DFT results

Mo4SSeTe6 (Pm, No. 6), -0.75% uniaxial strain along [010]; rev-vdW-DF2; calculated band gap Eg: 0.62 eV
Cl4CuNa3 (P-43m, No. 215), on the lattice of Na3CuBr4; HSEsol; calculated band gap Eg: 3.26 eV